an O vacancy with 2 N in place of 2 O beside it near the interface of amorphous Al2O3 on amorphous InGaZnO4, 2.0 Å into the amorphous Al2O3 from interface 1 | HSE06 (remark: one site in one model) | total spin moment in charge state +1 1 μB | highest Hirshfeld atomic spin density, on N, q = +1 0.77 μB